First-principles data

We ran r2SCAN+rVV10 on neutral V_K in KFeSe₂ (#15) (32-atom cell) (remark: doubtful) and found that its net spin magnetization integrated over the cell is 0.012 Bohr magnetons and its highest spin moment of any atom is 3.300 Bohr magnetons.
When neutral V_In (next to 1 In and 3 S) in InGaSSe (#156) (48-atom cell) is calculated with PBE+D3(BJ) (remark: doubtful), the net spin magnetization integrated over the cell is 0.112 Bohr magnetons and the highest spin moment of any atom is 0.006 Bohr magnetons.